Within r2SCAN, interstitial B in InAl7N8 in Cm (an ordered alloy) is found to have a Bader charge of the B atom (defect charge +3) of 2.22 e, a Bader charge of the B atom (defect charge +2) of 1.56 e, a Bader charge of the B atom (defect charge +1) of 0.77 e and a Bader charge of the B atom (defect charge 0) of 0.04 e.
B on As's site in In3AlAs4 in P-43m (an ordered alloy) was studied in r2SCAN+rVV10, where its Bader charge of the B atom (defect charge 0) equals -1.17 e, its Bader charge of the B atom (defect charge -1) equals -1.25 e and its Bader charge of the B atom (defect charge -2) equals -1.31 e.
Within r2SCAN, boron incorporated on the nitrogen sublattice in α-silicon nitride (2a site, CN = 3 (Si), d_avg = 1.73 Å) is found to have a Bader charge of the B atom (defect charge +2) of -0.68 e, a Bader charge of the B atom (defect charge +1) of -1.23 e, a Bader charge of the B atom (defect charge 0) of -1.80 e, a Bader charge of the B atom (defect charge -1) of -2.57 e and a Bader charge of the B atom (defect charge -2) of -3.05 e.
A boron interstitial in 2H-tungsten diselenide in No. 194 was studied in r2SCAN+rVV10, where its Bader charge of the B atom (defect charge +1) equals -0.15 e, its Bader charge of the B atom (defect charge 0) equals -0.11 e and its Bader charge of the B atom (defect charge -1) equals -0.06 e.
Within r2SCAN, boron incorporated on the oxygen sublattice in A-type lanthanum oxide (site 1a, local environment La: 6, O: 6, mean bond length at the site 2.94 Å) is found to have a Bader charge of the B atom (defect charge +5) of 2.39 e, a Bader charge of the B atom (defect charge +1) of -0.20 e, a Bader charge of the B atom (defect charge 0) of -1.12 e, a Bader charge of the B atom (defect charge -1) of -1.47 e, a Bader charge of the B atom (defect charge -2) of -1.77 e and a Bader charge of the B atom (defect charge -3) of -2.05 e.
Within r2SCAN, interstitial B in rhombohedral BaTiO3 in R3m is found to have a Bader charge of the B atom (defect charge +3) of 2.37 e.
Within r2SCAN+rVV10, a boron interstitial in GeAsSe in No. 52 is found to have a Bader charge of the B atom (defect charge +3) of 0.72 e and a Bader charge of the B atom (defect charge -1) of -0.13 e.